DFT results

SrAl₆Zn₄ (P-6m2)
functional: HISS
remark: doubtful
density of states within about 0.4 eV of the Fermi level: 0.289 states/eV per atom

Co₅Cu₃ (R-3m), biaxial ε_∥ = +1.5%, (0001) plane
functional: PET-OMat-S (machine-learned potential)
energy relative to the unstrained cell: 5.622 meV/atom
mean in-plane stress, positive in tension: 5.175 GPa

FePSe (Immm)
functional: r²SCAN
net moment: 0.59 μB/atom

calcium zirconate (CaZrO₃) (I4/mcm)
functional: rigid-ion Morse (force field)
remark: without LO-TO splitting
top optical phonon: 974 cm-1

ZrGaAl₂ (P4/mmm)
functional: GGA-PBEsol
elastic Debye temperature: 426.5 K

CoAl₂ (Fddd)
functional: r²SCAN
density: 4.633 g/cm³
mean distance to the nearest neighbour: 2.404 Å
lattice constant a: 4.661 Å
lattice constant b: 8.683 Å
lattice constant c: 16.00 Å
mean distance from the Al site to its 15 nearest neighbours: 2.859 Å

Zr₃Ga₃Al₂ (Pmmm), +1.5% (100) biaxial strain, out-of-plane dimension fixed
functional: r²SCAN
density of states within about 0.2 eV of the Fermi level: 0.464 states/eV per atom
energy relative to the unstrained cell: 5.920 meV/atom
mean in-plane stress, positive in tension: 3.317 GPa

LaAlWO₆ (P312)
functional: GW (G0W0 from r2SCAN)
computed smallest direct gap: 4.943 eV

ZrTaNb₆ (Amm2), +2.4% shear deformation between [001] and [010]
functional: HISS
computed band gap: 0.00 eV

PbMg₄S₃Se₂ (I4mm), fixed PbCd₄S₃Se₂ cell
functional: HSE
computed smallest direct gap: 1.778 eV

B₅P₂BiSb₂ (R3m)
functional: PET-OMat-S (machine-learned potential)
remark: without LO-TO splitting
top optical phonon: 759 cm-1

B-type yttrium oxide, pressurized to 20 GPa
functional: GLLB-SC
remark: doubtful
hole mass (harmonic mean over directions): 2.434 m_e

BaSrMn₄O₈ (P-31m)
functional: r²SCAN
density: 4.526 g/cm³
mean distance to the nearest neighbour: 1.987 Å
lattice constant a: 5.524 Å
lattice constant c: 7.950 Å
mean distance from the Mn site to its 4 nearest neighbours: 1.876 Å

C₈H₆IN (P-1)
functional: rVV10
bulk modulus: 12 GPa

Ag5PO4Te (P4/nmm)
functional: GGA-PBEsol
bulk modulus: 77 GPa

HfPoSe4 (P2/m)
functional: RS-DDH
computed smallest direct gap: 1.614 eV